Calculated properties

Ru3Al5 (Cmm2) by SOGGA → density of states within about 0.2 eV of the Fermi level 0.283 states/eV per atom
WSiGe (P3212) by BEEF-vdW → lowest optical phonon at the zone centre (negative if imaginary) 121.2 cm⁻¹
AgRu2 (P63/mmc) by GGA-PBEsol → resistivity from phonons at 300 K (in the basal plane) 21.92 μΩ cm, resistivity from phonons at 300 K (along c) 33.30 μΩ cm, electron-phonon coupling constant λ 1.085, electrons' mean free path at 300 K 3.246 nm
TiNbSi2 (C2/m) by WC → density of states within about 0.2 eV of the Fermi level 0.565 states/eV per atom, mean Fermi velocity 4.680 10⁵ m/s